SevenNet-l3i5 (machine-learned potential) gives CrPt2Cd [P4/mmm, no. 123] (in the unit cell of CrPt2Ag) a bulk modulus B0 of 253 GPa.